compound; symmetry; system; theory; remark; result
Heusler TiFe2Al; -; -; GAM; doubtful; "near-Fermi-level density of states (DOS, window half-width ≈ 0.2 eV) 1.235 states/eV per atom; ⟨v_F⟩ 2.045 10⁵ m/s; spin polarisation of the electronic states near the Fermi level -54.51 %; largest local spin magnetic moment μ_spin 2.445 Bohr magnetons"
Ir2SnPb7; Cm; +1.5% biaxial strain in the (001) plane; DFT (LDA); -; near-Fermi-level density of states (DOS, window half-width ≈ 0.2 eV) 0.478 states/eV per atom